Computed values

Compound & Theory & Remark & Result \\
\hline
Ru grown pseudomorphically on the clean TiC(100) surface & GGA-PBEsol & the same calculation in r2SCAN+rVV10 missed its lab check on wetting & layer 1 addition energy per atom, relative to the equilibrium bulk metal (negative: wets) 1.26 eV; ΔE per atom for adding monolayer 2 from unstrained bulk metal 0.05 eV; ΔE per atom for adding monolayer 3 from unstrained bulk metal 0.71 eV; Δγ = (EML/sub − E_sub − N E_bulk)/A 2.17 J m-2; energy released per atom on forming the first monolayer from free gas-phase atoms (positive if exothermic) 6.51 eV \\
Au grown pseudomorphically on the clean MgO(100) surface & r²SCAN+rVV10 & this method missed its lab check on wetting & layer 1 addition energy per atom, relative to the equilibrium bulk metal (negative: wets) 1.10 eV; ΔE per atom for adding monolayer 2 from unstrained bulk metal 0.01 eV; ΔE per atom for adding monolayer 3 from unstrained bulk metal -0.03 eV; Δγ = (EML/sub − E_sub − N E_bulk)/A 1.99 J m-2; energy released per atom on forming the first monolayer from free gas-phase atoms (positive if exothermic) 2.72 eV \\
pseudomorphic cobalt on aluminum (111) & r²SCAN+rVV10 & this method missed its lab check on wetting; the reference is hcp Co, though this method puts fcc lower & layer 1 addition energy per atom, relative to the equilibrium bulk metal (negative: wets) 0.67 eV; ΔE per atom for adding monolayer 2 from unstrained bulk metal 0.18 eV; ΔE per atom for adding monolayer 3 from unstrained bulk metal 0.29 eV; Δγ = (EML/sub − E_sub − N E_bulk)/A 1.57 J m-2 \\
pseudomorphic Rh on Ag(110) & GGA-PBEsol & the same calculation in r2SCAN+rVV10 missed its lab check on wetting & layer 1 addition energy per atom, relative to the equilibrium bulk metal (negative: wets) 1.61 eV; ΔE per atom for adding monolayer 2 from unstrained bulk metal 0.04 eV; ΔE per atom for adding monolayer 3 from unstrained bulk metal 0.41 eV; Δγ = (EML/sub − E_sub − N E_bulk)/A 2.22 J m-2; energy released per atom on forming the first monolayer from free gas-phase atoms (positive if exothermic) 5.06 eV; energy of the substrate-capped first monolayer relative to the uncapped overlayer, per film atom -0.59 eV \\
V grown pseudomorphically on the clean ZrN(100) surface & rev-vdW-DF2 & the same calculation in r2SCAN+rVV10 missed its lab check on wetting & layer 1 addition energy per atom, relative to the equilibrium bulk metal (negative: wets) 1.31 eV; ΔE per atom for adding monolayer 2 from unstrained bulk metal -0.65 eV; ΔE per atom for adding monolayer 3 from unstrained bulk metal 0.09 eV; Δγ = (EML/sub − E_sub − N E_bulk)/A 2.00 J m-2 \\
pseudomorphic palladium on copper (110) & RPBE & the same calculation in r2SCAN+rVV10 missed its lab check on wetting; this method wrongly makes the bulk metal magnetic & layer 1 addition energy per atom, relative to the equilibrium bulk metal (negative: wets) -0.17 eV; ΔE per atom for adding monolayer 2 from unstrained bulk metal 0.14 eV; ΔE per atom for adding monolayer 3 from unstrained bulk metal 0.13 eV; Δγ = (EML/sub − E_sub − N E_bulk)/A -0.28 J m-2 \\
pseudomorphic gold on tantalum (100) & GGA-PBEsol & the same calculation in r2SCAN+rVV10 missed its lab check on wetting & layer 1 addition energy per atom, relative to the equilibrium bulk metal (negative: wets) -1.11 eV; ΔE per atom for adding monolayer 2 from unstrained bulk metal -0.23 eV; ΔE per atom for adding monolayer 3 from unstrained bulk metal 0.08 eV; Δγ = (EML/sub − E_sub − N E_bulk)/A -1.65 J m-2; energy released per atom on forming the first monolayer from free gas-phase atoms (positive if exothermic) 4.84 eV; energy of the substrate-capped first monolayer relative to the uncapped overlayer, per film atom 1.82 eV \\
pseudomorphic cobalt on titanium (0001) & r²SCAN+rVV10 & this method missed its lab check on wetting; the slab's magnetism may be an artefact; the reference is hcp Co, though this method puts fcc lower & layer 1 addition energy per atom, relative to the equilibrium bulk metal (negative: wets) 0.15 eV; ΔE per atom for adding monolayer 2 from unstrained bulk metal 0.58 eV; ΔE per atom for adding monolayer 3 from unstrained bulk metal 0.45 eV; Δγ = (EML/sub − E_sub − N E_bulk)/A 0.31 J m-2 \\